DFT results

Task: estimate the transition-state theory on rev-vdW-DF2//r2SCAN+rVV10 (no better than guessing on published processes) result for the initial uptake of MoO2Cl2 after the inhibitor pyridine (100 Pa; a layer with a one-molecule gap in each cell wherever it stays) on bare TiN(100) versus amorphous HfO2 with 6.7 OH per nm² (precursor at 10 Pa) (remark: this method missed its lab check on sticking probabilities; first steps on ideal surfaces, not a film's selectivity; one patch of a glass that a learned potential made; this approach missed its lab check on selectivity; uptake on TiN(100) is rough).
Answer: log10 of the uptake rate on TiN(100) over that on HfO2 (550 °C) 0.4